rhombohedral InSb2Se (R3m); r2SCAN+rVV10; E_f -0.25 eV atom⁻¹
monoclinic TlPmS2O8 (C2/m); DFT-r2SCAN; E_f -2.02 eV atom⁻¹
monoclinic CoCuAg2O4 (P2/m); r2SCAN+U; E_f -0.76 eV atom⁻¹
orthorhombic Zn6ScLa5 (Immm); DFT-r2SCAN; E_f -0.31 eV atom⁻¹
tetragonal RuReTa3 (P4/mmm); DFT-r2SCAN; E_f -0.37 eV atom⁻¹
orthorhombic Ni4Sc3Ge2Si2 (Immm); DFT-r2SCAN; E_f -0.85 eV atom⁻¹
Ba2PdScO6 (Fm-3m); DFT-r2SCAN; E_f -2.40 eV atom⁻¹
Na2(BF4)F (I41/amd); DFT-r2SCAN; E_f -3.08 eV atom⁻¹
rhombohedral PuRaBr6 (R-3); r2SCAN+rVV10; E_f -1.88 eV atom⁻¹
orthorhombic Al5CuPtLa (Imm2); DFT-r2SCAN; E_f -0.69 eV atom⁻¹
CuScSnSe3 (Pnma); DFT-r2SCAN; E_f -1.00 eV atom⁻¹
BiIrF8 (P21/m); r2SCAN+rVV10; E_f -2.04 eV atom⁻¹